Calculated properties

When Hdmap adsorbed on Al/Cu-terminated η2-CuAl(001) (axes b < c < a) (Hdmap: 1-dimethylamino-2-propanol) is calculated with rev-vdW-DF2, the d(O_ads–Al_surf), shortest is 1.98 Å, the d(N_ads–Al_surf), shortest is 2.30 Å, the C–C bond length in the adsorbate is 1.52 Å, the C–O bond distance in the adsorbate is 1.46 Å and the longest carbon-nitrogen bond length in the adsorbate is 1.49 Å.